Computed values

Within r²SCAN, Sr3ZrHfTiO9 in Amm2 (+0.75% biaxial strain in the (100) plane) is found to have a longest distance from Ti to its first shell of neighbours of 2.024 Å and a strain normal to the (100) plane of -0.436 %. Within PET-OMAD-S (machine-learned potential), Zr2WAlN4 in Cm is found to have a bulk modulus of 242 GPa. mercury gallium arsenide (HgGa$_{2}$As$_{2}$) in #65 was studied in GGA-PBEsol, where its computed band gap equals 0.00 eV. zirconium niobium ruthenium silicide (Zr$_{2}$NbRu$_{3}$Si$_{3}$) in #38 ([010] axis strained by -3%, remaining dimensions unchanged) was studied in GGA-PBEsol, where its density of states within about 0.2 eV of the Fermi level equals 0.575 states/eV per atom, its energy relative to the unstrained cell equals 16.38 meV/atom and its uniaxial stress, positive in tension equals -11.90 GPa.